Task: estimate the LDA result for the molybdenum telluride MoTe2 (P-6m2).
Answer: mean electron effective mass 0.48 m_e

Q: What does r²SCAN give for ordered CdS0.2Te0.6Se0.2 (Pm)?
A: The mean electron effective mass is 0.10 m_e.